DFT results

Task: estimate the LAK result for ordered Ga₀.₅Al₀.₅N (P3m1) (constrained to the InAlN₂ lattice).
Answer: hole mass (harmonic mean over directions) 0.588 m_e

Task: estimate the DFT (PBE) result for LiBaB3S6 (Cc) (+3% biaxial strain in the (001) plane, other dimensions held) (remark: doubtful).
Answer: hole mass (harmonic mean over directions) 1.735 m_e

Q: What does DFT-LDA give for AlGa5N6 (Cm)?
A: The hole mass (harmonic mean over directions) is 0.447 m_e.

Q: What does vdW-DF-C09 give for InScLa₂O₆ (P2₁/c) (ε_biax = -2.4% in the (001) plane)?
A: The hole mass (harmonic mean over directions) is 1.162 m_e.

Q: What does rev-vdW-DF2 give for ScB₂N₃ (Amm2) (constrained to the AlB₂N₃ lattice) (remark: doubtful)?
A: The hole mass (harmonic mean over directions) is 1.404 m_e.

Task: estimate the rev-vdW-DF2 result for TiSiC₂ (P3m1) (remark: doubtful).
Answer: hole mass (harmonic mean over directions) 0.697 m_e

Task: estimate the DFT-LDA result for rock-salt RbBr ([001] axis strained uniaxially by -2%).
Answer: hole mass (harmonic mean over directions) 1.219 m_e

Task: estimate the DFT (PBEsol) result for ordered PbS₀.₅Se₀.₅ (R3m).
Answer: hole mass (harmonic mean over directions) 0.542 m_e